First-principles data

When an O atom (bonded to 3 Ga; 2.75 Å from the defect) at interstitial H (charge +1; as a hydroxyl; nearest metals Ga at 2.4 Å, Ga at 2.7 Å, Ga at 3.1 Å, Ga at 3.3 Å and Ga at 3.3 Å) in glassy Ga2O3 is calculated with DFT (r2SCAN) (remark: such values missed their lab check; a learned potential made the glass), the quadrupole coupling C_Q of ¹⁷O is 6.14 MHz and the field-gradient asymmetry η is 0.14.